First-principles data

[WC] Zr2Ta2NbFe in C2/m (remark: doubtful: it includes the strain energy of another functional's geometry): formation energy per atom = -0.11 eV/atom